Calculated properties

According to r2SCAN+rVV10, a substrate-free (0001) slab of 4 cation planes cut from hexagonal La2O3 (space group P-3m1) (Cl-substituted ending, 1 times 2 Cl in place of one O, per face per 53 Å² cell, 2×2, hkl relative to a 3.9 Å × 3.9 Å × 6.1 Å cell) (remark: not checked against measurements; the film left that phase as it relaxed, and what it became depends on the search) has an excess stress per face along the cell's 7.86 Å edge (positive if tensile) of -2.75 N/m, an excess stress per face perpendicular to the cell's 7.86 Å edge (positive if tensile) of -0.89 N/m and a magnitude of the shear excess stress per face along the cell's 7.86 Å edge of 1.61 N/m.